Calculations on the band of the symmetric Hf-C stretch of CH bonded to two C and Hf (mixed with the skeletal bend at N bonded to two C and Hf; skeletal bend at HfH bonded to five C, N and O; 2 modes per cell) at the reacting site after the step O-Hf(C5H5)(NMe2)2* → O-HfH(C5H5)(NMe2)* + MeN=CH2 (earlier: HfCp(NMe2)3 binds at O-H and loses NMe2 as HNMe2) on α-cristobalite SiO2(101) with 4.9 single silanols per nm² (1.6 nm² cell) with DFT-PBEsol (remark: not checked against measurements; the product may have lower forms; less sure, as it couples to atoms that were held; rough, from few k-points) yield an in-plane IR intensity per cell (x + y) of 26 km/mol.

With rev-vdW-DF2, we obtain for the band of the antisymmetric deformation of SiH3 bonded to Si (2 modes per cell) at the reacting site after the step SiH4(g) → SiH3* + H* (at two bonded surface atoms (bare Si and bare Si)) on Si(110) covered with hydrogen except at the reacting site (cell covering 1.3 square nanometres) (remark: not checked against measurements; the product may have lower forms) a per-cell infrared absorption intensity for light polarized normal to the surface of 3.1 km/mol.

Calculations on the band of the in-plane vibration of H bonded to three Ru (the higher in wavenumber of 2 such; 6 modes per cell) on Ru(0001), with a full layer of H in fcc hollows (cell covering 1.0 square nanometres) with rev-vdW-DF2 (remark: not checked against measurements) yield a per-cell infrared absorption intensity for light polarized normal to the surface of 0.0 km/mol.

With DFT-PBEsol, we obtain for the band of the Mo-O stretch of O bonded to Mo (one mode per cell) at the reacting site after the step MoOCl4 → MoOCl3* + Cl* on clean Al(111) surface (cell covering 1.1 square nanometres) (remark: not checked against measurements; the product may have lower forms) a per-cell infrared absorption intensity for light polarized normal to the surface of 34 km/mol.

With r2SCAN+rVV10, we obtain for the band of the twist of NH2 bonded to Hf and Si (mixed with the wag of NH2 bonded to Hf and Si; the higher in wavenumber of 2 such; one mode per cell) at the reacting site after the step N-HfCl3* + NH3 → N-HfCl2(NH2)* + HCl (earlier: HfCl4 binds at N-H and loses Cl as HCl) on NH2/NH-terminated β-Si3N4(0001) (6.0 NH2 nm⁻², 6.0 NH nm⁻²) (cell covering 1.5 square nanometres) (remark: not checked against measurements; the product may have lower forms) a per-cell infrared absorption intensity for light polarized normal to the surface of 21 km/mol.

Calculations on the band of the torsion of OH bonded to Ga (the 2nd highest in wavenumber of 4 such; 2 modes per cell) on GaN(0001) with 0.75 ML OH and 0.25 ML H2O on the top-layer Ga atoms (cell covering 1.0 square nanometres) with DFT-PBEsol (remark: not checked against measurements; the slab has an unscreened polarization field) yield a per-cell infrared absorption intensity for light polarized normal to the surface of 12 km/mol.

With rev-vdW-DF2, we obtain for the band of the bend of OH bonded to two Al (the 3rd highest in wavenumber of 4 such; 4 modes per cell) at the reacting site after the step O-H* + O-MoF5* → (O)2MoF4* + HF (earlier: MoF6 binds at O-H and loses F as HF) on surface-hydroxylated α-Al2O3(0001) with bridge-bonded OH at an areal density of 15.3 nm⁻² (cell covering 1.4 square nanometres) (remark: not checked against measurements; the product may have lower forms) a per-cell infrared absorption intensity for light polarized normal to the surface of 110 km/mol.

Calculations on the band of the bend of NH bonded to Al and Hf (the higher in wavenumber of 2 such; one mode per cell) at the reacting site after the step N-H* + HfCl4 → N-HfCl3* + HCl on AlN(10-10) with NH2 and H coadsorbed one per site on all first-layer Al and N atoms respectively (cell covering 0.9 square nanometres) with rev-vdW-DF2 (remark: not checked against measurements; the product may have lower forms) yield a per-cell infrared absorption intensity for light polarized normal to the surface of 58 km/mol.

Calculations on the band of the bend of H bonded to two Ge (mixed with the bend of GeH bonded to two Ge; the lower in wavenumber of 2 such; one mode per cell) at the reacting site after the step H* + H* → H2(g) (with both atoms from the first of two neighbouring top atoms that aren't dimerised (GeH-H and GeH-H); each site atom also has an outer H) on hydrogen-covered 2×1 germanium (001) surface (cell covering 2.6 square nanometres) with r2SCAN+rVV10 (remark: not checked against measurements; this method's intensities are noisy on Si and Ge, and weak ones by twofold or more; the product may have lower forms) yield a per-cell infrared absorption intensity for light polarized normal to the surface of 0.1 km/mol.

With DFT-PBEsol, we obtain for the band of the rock of SH2 bonded to Zn (mixed with the wag of SH2 bonded to Zn; the higher in wavenumber of 2 such; one mode per cell) on one-third dissociated H2S monolayer on zinc-blende ZnS(110) (one molecule per surface Zn, fragments SH and H) (cell covering 1.2 square nanometres) (remark: not checked against measurements; rough, from few k-points) an in-plane IR intensity per cell (x + y) of 1.7 km/mol.

With r2SCAN+rVV10, we obtain for the band of the bend of OH bonded to two Hf (the highest in wavenumber of 5 such; 2 modes per cell) at the reacting site after the step (O)2HfCl2* + H2O → (O)2HfCl(OH)* + HCl (earlier: HfCl4 binds at O-H and loses Cl as HCl, then the grafted group loses Cl as HCl to another O-H) on hydroxylated m-HfO2(-111) with 2.3 terminal and 2.3 bridging OH groups per nm² (cell covering 1.3 square nanometres) (remark: not checked against measurements; the product may have lower forms) a per-cell infrared absorption intensity for light polarized normal to the surface of 1.8 km/mol.

With DFT-PBEsol, we obtain for the band of the symmetric Si-C stretch of CH3 bonded to Si (one mode per cell) at the reacting site after the step Si-H* + SiMe3(NMe2) → Si-SiMe3* + HNMe2 on dimerized 2×1 (100) surface of Si0.5Ge0.5 with one hydrogen atom chemisorbed on each dimer atom (cell covering 1.2 square nanometres) (remark: not checked against measurements; one random arrangement of the alloy; the product may have lower forms) a per-cell infrared absorption intensity for light polarized normal to the surface of 4.7 km/mol.